Simulation summary

Within r2SCAN, tetragonal AgCuBeCl$_{4}$ [I-4] is found to have a Hill-averaged shear modulus G$_{H}$ of 5.05 GPa, a VRH Young's modulus of 14.20 GPa, a highest Γ-point phonon frequency of the simulation cell of 527.8 cm^-1, a formation energy referenced to the I-42m phases of BeCu$_{2}$Cl$_{4}$ and BeAg$_{2}$Cl$_{4}$ of 0.500 meV/atom, a Poisson's ratio from the Hill-averaged bulk and shear moduli of 0.406 and a longitudinal wave velocity of the polycrystalline aggregate of 3.087 km s⁻¹. monoclinic Zn$_{4}$Ca$_{4}$AsP$_{3}$H$_{4}$ [Cm] was studied in PET-OMat-S (machine-learned potential), where its Hill-averaged shear modulus G$_{H}$ equals 42.17 GPa, its VRH Young's modulus equals 101.4 GPa, its highest Γ-point phonon frequency of the simulation cell equals 1343 cm^-1, its formation energy referenced to the P63mc phases of CaZnPH and CaZnAsH equals 1.801 meV/atom, its Poisson's ratio from the Hill-averaged bulk and shear moduli equals 0.202 and its longitudinal wave velocity of the polycrystalline aggregate equals 5.617 km s⁻¹. orthorhombic ordered YAs$_{0.25}$P$_{0.5}$Sb$_{0.25}$ [Cmmm] was studied in PET-MAD-S 1.6 (machine-learned potential), where its Hill-averaged shear modulus G$_{H}$ equals 50.74 GPa, its VRH Young's modulus equals 124.0 GPa, its highest Γ-point phonon frequency of the simulation cell equals 249.2 cm^-1, its formation energy referenced to the Cmmm phases of Y$_{4}$As$_{3}$Sb and Y$_{4}$P$_{3}$Sb equals 11.70 meV/atom, its Poisson's ratio from the Hill-averaged bulk and shear moduli equals 0.222 and its longitudinal wave velocity of the polycrystalline aggregate equals 5.284 km s⁻¹. CuAlSe2 [C2] was studied in r2SCAN+D3(BJ), where its Hill-averaged shear modulus G$_{H}$ equals 19.06 GPa, its VRH Young's modulus equals 47.71 GPa and its Poisson's ratio from the Hill-averaged bulk and shear moduli equals 0.251.